Simulation summary

| formula | symmetry | system | theory | remark | result |
|---|---|---|---|---|---|
| hexagonal CrS (chromium(II) sulfide) | P6_3/mmc | - | HSEsol | not the ground state | net magnetization 2.00 μB/atom |
| rhombohedral HfSe2 (hafnium diselenide) | R-3m | +3% biaxial strain parallel to (0001), zero out-of-plane strain | SCAN+rVV10 | - | energy relative to the unstrained structure 19.93 meV atom⁻¹; average in-plane stress (tensile positive) 4.005 GPa |